AgCu₁₅Al₄ in P4/mmm, tetragonal; PBEsol; formation energy -0.14 eV per atom
Ag₃AuSn₂S₄Te₂ in P1, triclinic; PET-OMAD-S+D3(BJ) (machine-learned potential); formation energy -0.14 eV per atom
Ag2GeSSe2 in Cmc21; LDA (remark: doubtful: it includes the strain energy of another functional's geometry); formation energy -0.13 eV per atom
InPbClI₂ in Cmcm, orthorhombic, 2D slab, 1-layer-thick film; rVV10; formation energy -0.87 eV per atom
ordered ZnGe₀.₅Si₀.₅As₂ in P1, triclinic; HSE06 (remark: doubtful: it includes the strain energy of another functional's geometry); formation energy -0.21 eV per atom
SnSi2Ge3 in Pm; PET-OMat-S (machine-learned potential); formation energy 0.06 eV per atom
Ni₂SnAs in Pmmn, orthorhombic; HSE06 (remark: doubtful: it includes the strain energy of another functional's geometry); formation energy -0.35 eV per atom
BeP₂ in C2/c, monoclinic; HSE06; formation energy -0.41 eV per atom